Calculated properties

At the CCSD(T)//ωB97X-D3(BJ) level, the gas-phase dissociative electron attachment e⁻ + Nb(OH)2 → Nb(OH)⁻ + OH (remark: not checked against measurements) shows a thermodynamic energy threshold E<sub>thr</sub> at 0 K of 4.81 eV.
At the optB88-vdW//rev-vdW-DF2 level, the reaction TiCpCl3* → Ti(cyclo[CCHCHCHCH])Cl3* + H* on Si-terminated C54-TiSi2(111) (remark: the same calculation in rev-vdW-DF2 missed its lab check) shows a barrier height from the adsorbed reactant to the transition state of 1.05 eV and an apparent activation energy relative to the gas-phase reactant of 0.33 eV.
At the ωB97M-V//r2SCAN+rVV10 level, the etch step (*O)3Si(OH) + H2O(g) + H2O(g) → (*O)2Si(OH)2 + *OH + H2O(g) (H2O breaking the Si-O back bond, with a second H2O as the proton's relay) on amorphous SiO2 with 4.1 OH per nm² (at a site where one Si atom starts bonded to O at 1.59, O at 1.61, O at 1.64, O at 1.65 Å, 1.45 nm² cell) (remark: not checked against measurements; a better way to the gas may need less; one patch of a glass that a learned potential made; one site of one small amorphous model; the surface is metastable, as it has a lower form) shows a desorption energy of the volatile product of 0.69 eV.
At the CCSD(T)//ωB97X-D3(BJ) level, the gas-phase dissociation TeH(SMe) → Te(SMe) + H (remark: not checked against measurements) shows a bond dissociation energy at 0 K of 2.55 eV.
According to ωB97M-V/SMD//B3LYP-D4, the cleavage of the Si–O bond of Si(OH)<sub>3</sub>-OH by HF in the presence of H<sub>3</sub>O⁺ in water (3 further explicit waters, etchant at 1 mol/L, its parts already together, associative path) (remark: this method missed its lab check) has an effective activation Gibbs energy at 25 °C (maximum rise above the lowest preceding minimum, reactants included) of 59.3 kJ/mol and a decadic logarithm of the Eyring–Polanyi rate per bond in s⁻¹ at 25 °C with the pre-formed etchant complex at 1 mol dm⁻³ of 2.4.
At the scalar-relativistic r2SCAN level, an isolated neutral Br–Sn atom pair (lowest electronic state found, positive if the Sn end is positive) shows a μ at 0.3 Å separation of -3.08 D, a μ at 0.35 Å separation of -3.54 D, a μ at 0.4 Å separation of 4.18 D, a μ at 0.45 Å separation of -3.43 D, a μ at 0.5 Å separation of -4.12 D and a μ at 0.6 Å separation of -2.51 D.
At the r2SCAN-D4//PBE0-D3(BJ) level, the gas-phase reaction Co(CO)2(NO)(PEt3) → Co(CO)2(NO) + PEt3 (remark: this method missed its lab check; the functionals disagree widely; the program warned about an electronic state) shows a bond dissociation enthalpy at 298 K of 221.5 kJ/mol.
According to r2SCAN+rVV10, a C atom (bonded to 3 H and N; C-N 1.48 Å; one of 7 alike) of intact adsorbed Hf(NMe2)4 on amorphous Si3N4 with 4.3 NH2 and 4.3 NH per nm² (coverage 0.86 per nm²) (remark: one small patch, and a learned potential made the glass; the surface is metastable, as it has a lower form; a bond of the surface opens) has a bond length d(C-H) of 1.09 angstrom and a height h above the top non-H atom of the adsorbate-free slab of 0.8 angstrom.